1. (001)-oriented Sn2CuBa surface in Cmcm, orthorhombic, 4.6 Å film: DFT-r2SCAN work function 3.30 eV
2. Ga2AlP3 in C2, (100) surface, 17.3 Å film: r2SCAN+D4 ionization potential 5.67 eV